DFT results

With DFT (PBEsol), we obtain for TaPd2Au [I4/mmm] (keeping the TaPd2Cu lattice) an elastic constant C13 of 282.8 GPa, an elastic constant C33 of 464.4 GPa, an elastic constant C44 of 166.0 GPa, a Poisson's ratio (Hill average) of 0.343, a longitudinal speed of sound in a polycrystal of 5.410 km/s and a transverse speed of sound in a polycrystal of 2.644 km/s.

Calculations on CsMg4PAs2 [P4/mmm] with AM05 yield an elastic constant C13 of 10.16 GPa, an elastic constant C33 of 41.40 GPa, an elastic constant C44 of 13.32 GPa, a Poisson's ratio (Hill average) of 0.207, a longitudinal speed of sound in a polycrystal of 4.213 km/s and a transverse speed of sound in a polycrystal of 2.560 km/s.

With DFT (PBEsol), we obtain for SrCu2S2 [I4/mmm] an elastic constant C13 of 53.48 GPa, an elastic constant C33 of 136.3 GPa, an elastic constant C44 of 19.62 GPa, a Poisson's ratio (Hill average) of 0.331, a longitudinal speed of sound in a polycrystal of 4.758 km/s and a transverse speed of sound in a polycrystal of 2.393 km/s.

With rVV10, we obtain for Fe3PbTe2 [P63/mmc] an elastic constant C13 of 11.51 GPa, an elastic constant C33 of 49.81 GPa, an elastic constant C44 of 13.83 GPa, a largest spin moment on one atom of 2.680 μB and a Poisson's ratio (Hill average) of 0.325.

Calculations on KScS2 [P63/mmc] with DFT-LDA yield an elastic constant C13 of 32.92 GPa, an elastic constant C33 of 107.0 GPa, an elastic constant C44 of 36.81 GPa, a Poisson's ratio (Hill average) of 0.242, a longitudinal speed of sound in a polycrystal of 6.098 km/s and a transverse speed of sound in a polycrystal of 3.559 km/s.

Calculations on SnSb2O6 [P-31m] with DFT (PBEsol) yield an elastic constant C13 of 61.50 GPa, an elastic constant C33 of 99.11 GPa, an elastic constant C44 of 36.42 GPa, a Poisson's ratio (Hill average) of 0.313, a longitudinal speed of sound in a polycrystal of 5.211 km/s and a transverse speed of sound in a polycrystal of 2.720 km/s.

With DFT (PBEsol), we obtain for WC2 [R-3m] an elastic constant C13 of 275.5 GPa, an elastic constant C33 of 710.5 GPa, an elastic constant C44 of 32.84 GPa, a Poisson's ratio (Hill average) of 0.386, a longitudinal speed of sound in a polycrystal of 6.266 km/s and a transverse speed of sound in a polycrystal of 2.702 km/s.

With DFT (PBEsol), we obtain for CeRuSbO [P4/nmm] an elastic constant C13 of 78.50 GPa, an elastic constant C33 of 98.92 GPa, an elastic constant C44 of 59.13 GPa, a largest spin moment on one atom of 0.585 μB, a Poisson's ratio (Hill average) of 0.286 and a longitudinal speed of sound in a polycrystal of 4.371 km/s.